With r²SCAN+rVV10, we obtain for SnCF₈ (space group P4̄2m) a net spin moment of 0.0 μB per atom.
With r²SCAN, we obtain for Nb₂Cr₂C₃ (space group R3̄m) a K_0 of 192 GPa.
With r²SCAN+U, we obtain for LiMg₈Mn₂ScV₃O₁₅ (space group P1) (remark: the magnetic order is undecided) a net spin moment of 0.1 μB per atom.
Calculations on Li₃In₂Se₄F (space group P2₁) with r²SCAN yield a theoretical direct gap E_g^dir of 2.17 eV.